Calculated properties

Task: estimate the PET-MAD-S 1.6 (machine-learned potential) result for strontium thioaluminate [Cccm].
Answer: volume 23.7 Å³/atom

Q: What does r2SCAN+rVV10 give for Ni$_2$BiS (nickel bismuth sulfide) [Pmma]?
A: The volume is 17.6 Å³/atom.

Q: What does r2SCAN+rVV10 give for MoCo$_3$Si$_5$ (molybdenum cobalt silicide) [P3m1]?
A: The volume is 13.0 Å³/atom.

Task: estimate the DFT (r2SCAN) result for the Ti-Rh-Zn compound TiRhZn [P$\bar{3}$m1].
Answer: volume 14.4 Å³/atom

Q: What does MACE-MPA-0 (machine-learned potential) give for Ti2C [P-62m]?
A: The volume is 11.4 Å³/atom.

Q: What does DFT (r2SCAN) give for Tl2VClF5 [I4mm]?
A: The volume is 18.7 Å³/atom.

Task: estimate the SevenNet-0 (machine-learned potential) result for Ti6CuTe2 [P-62m].
Answer: volume 17.9 Å³/atom

Task: estimate the PET-OMat-S (machine-learned potential) result for the Pd-Pt-Co-Al compound Pd$_3$Pt$_3$CoAl$_2$ [Cm].
Answer: volume 14.5 Å³/atom

Q: What does MACE-MPA-0 (machine-learned potential) give for LuScMn$_4$C$_4$ (lutetium scandium manganese carbide) [F222]?
A: The volume is 10.9 Å³/atom.

Task: estimate the AM05 result for MgZnTe$_2$ (magnesium zinc telluride) [Pmn2$_1$].
Answer: volume 30.9 Å³/atom

Q: What does DFT-PBEsol give for the Ti-Ni-Ag compound Ti$_4$NiAg [P4/mmm]?
A: The volume is 15.4 Å³/atom.

Task: estimate the rMS-RPBEl result for Pd$_2$AgAuSb$_8$ (palladium silver gold antimonide) [I4/mmm].
Answer: volume 24.9 Å³/atom

Task: estimate the r2SCAN+rVV10 result for Ni3CuSn3 [Cm].
Answer: volume 16.1 Å³/atom

Task: estimate the DFT-PBEsol result for ScTi$_2$PtN (scandium titanium platinum nitride) [I4/mcm].
Answer: volume 14.1 Å³/atom

Q: What does PET-OMat-S (machine-learned potential) give for the Pt-Ru-Al compound PtRu$_3$Al$_4$ [P4/mmm]?
A: The volume is 13.8 Å³/atom.

Task: estimate the DFT-PBEsol result for V$_2$ZrHfC$_3$N [P2/m].
Answer: volume 10.4 Å³/atom